Computed values

[r2SCAN with semicore states] amorphous phase of In-Ga-Zn-O with 1:4:1 cation stoichiometry, O atom (bonded to 2 Ga and 1 Zn at 1.86 to 1.92 Å), defect-free, quenched sample 6 (remark: such values missed their lab check; a learned potential made the glass): ¹⁷O quadrupole coupling C_Q (eQV_zz/h) = 4.46 MHz
[HSE06] Si (silicon), Pt_Si-Al_Si pair, in its lowest form at each charge: lowest principal value of the defect elastic dipole, q = +1, Fermi energy at the valence-band maximum (expansion positive) = 0.6 eV, middle of the three eigenvalues of the elastic dipole P, charge state q = +1, Fermi level pinned at the VBM, P > 0 for expansion = 3.0 eV, maximum principal elastic dipole, charge +1, EF − E_VBM = 0 (positive for expansion) = 3.0 eV
[r2SCAN] Mo3Si (trimolybdenum silicide) (space group Pm-3n), one C atom captured by the Si monovacancy (remark: not checked against measurements): log10 of the vacancy-to-host-atom ratio at which half of the carbon is trapped at 100 °C = -37.2, log10 of the vacancy-to-host-atom ratio at which half of the carbon is trapped at 400 °C = -21.3, log10 of the vacancy-to-host-atom ratio at which half of the carbon is trapped at 800 °C = -13.9
[r2SCAN+rVV10] single Bi adatom at an A step (with a square microfacet) of Cu(111): first-neighbour Cu distance at the step foot = 2.68 Å, net Bader charge at the bottom of the step = 0.11 e, Hirshfeld local magnetic moment magnitude at the bottom of the step = 0.00 μB